alpha-Al2O3 in R-3c, C on O's site next to Zn on Al's site, charge +2, spin 1/2, about C1 symmetry, nucleus: O with 1 C at 1.41 Å and 2 Al at 1.88 to 1.98 Å, 1.41 Å from the atom with the most spin | HSE06 | atomic p spin population ρp (PAW sphere): 0.057 electrons
monoclinic O2Zr in P2_1/c, hafnium atom occupying a zirconium lattice site next to a germanium atom occupying a zirconium lattice site, charge -1, spin 1/2, about C1 symmetry, nucleus: O with 3 Zr at 2.10 to 2.21 Å, 2.46 Å from the atom with the most spin | HSE06 (remark: this charge is never the stable one) | atomic p spin population ρp (PAW sphere): 0.038 electrons
HfZrO4 in Pc, Al on Hf's site next to interstitial H, polar orthorhombic phase, Hf and Zr in alternate (001) planes, charge +1, spin 1/2, about C1 symmetry, nucleus: O with 1 Hf at 2.13 Å, 1 Al at 2.14 Å and 1 Zr at 2.28 Å, with the most spin | HSE06 (remark: a lower, rearranged state exists) | atomic p spin population ρp (PAW sphere): 0.664 electrons
wurtzite AlN, vacancy on the nitrogen sublattice next to a silicon atom occupying an aluminum lattice site, charge -3, spin 1/2, about Cs symmetry, nucleus: N with 4 Al at 1.80 to 2.17 Å, 2.97 Å from the atom with the most spin | HSE06 | atomic p spin population ρp (PAW sphere): 0.017 electrons